PBEsol predicts that Cu at an interstitial site in zinc blende GeSi (F-43m, no. 216) (ordered model, charge +1) (remark: its small supercell probably lowers the symmetry) has a distance from Cu to Si (the 4 nearest Si) of 2.46 Å, a stretching force constant between Cu and Si (the 4 nearest Si) of 2.4 eV/Å², a distance from Cu to Ge (the 5 nearest Ge) of 2.80 Å, a stretching force constant between Cu and Ge (the 5 nearest Ge) of 0.8 eV/Å², a distance from Cu to Ge (the 6th nearest Ge) of 2.81 Å and a stretching force constant between Cu and Ge (the 6th nearest Ge) of 0.8 eV/Å².